DFT results

According to r²SCAN+rVV10, TiV2Te6 (C2/m) has a C11 of 46.1 GPa, a C12 of 26.1 GPa, a C13 of 20.0 GPa, a C22 of 77.9 GPa, a C23 of 19.8 GPa and a C33 of 72.1 GPa.